First-principles data

MoN (P63/mmc), (11-20) surface, 4.2 Å film
functional: LDA
electron work function: 4.3 eV
measured: MoN (phase not stated): work function 5.33 eV (capacitor top electrode material)

tetragonal copper zinc tin sulfide (I-4), neutral antisite Sn on the Zn sublattice, supercell size: 32 atoms, reference: pure elements
functional: PET-MAD-S 1.6+D3(BJ) (machine-learned potential)
E<sub>f</sub>: 2.4 eV